{"formula": "LiAgGeO3", "sg": "P2_12_12_1", "xc": "SevenNet-0 (machine-learned potential)", "remark": "doubtful: the cell and its end members may not have kept one structure", "excess enthalpy over a mechanical mixture of P212121 Ag2GeO3 and P212121 Li2GeO3 [meV per atom]": -6.508}